When a surface Si atom (bonded to 2 O and C, and to C of the adsorbate; 2.2 Å below the adsorbate-free surface's top heavy atom) beside reacted AlEt3 (split into C4H10Al (on O) and C2H5 (on Si)) on amorphous SiO2 with 4.1 Si-CH3 per nm² (coverage 0.69 per nm²) is calculated with PBEsol ΔSCF on r²SCAN+rVV10 geometries (remark: its lab check passed, but had no case like this; one small patch, and a learned potential made the glass; other products may be lower), the core-level Si 2p3/2 binding energy (from the vacuum level of the adsorbate-free surface, calibrated to one measured line) is 106.39 eV and the core-level Si 2p3/2 binding-energy shift (relative to the substrate's own line) is -1.44 eV.
We ran HSE06 ΔSCF on r²SCAN+rVV10 geometries on a surface Si atom (bonded to H and 2 Si, and to S of the adsorbate; 0.1 Å above the adsorbate-free surface's top heavy atom; one of 2 alike) beside adsorbed atomic S on Si(100)-(2×1), with one H on each dimer atom (coverage 0.85 per nm²) (remark: its lab check passed, but had no case like this; a bond of the surface opens) and found that its core-level Si 2p3/2 binding energy (from the vacuum level of the adsorbate-free surface, calibrated to one measured line) is 104.76 eV and its core-level Si 2p3/2 binding-energy shift (relative to the substrate's own line) is 0.85 eV.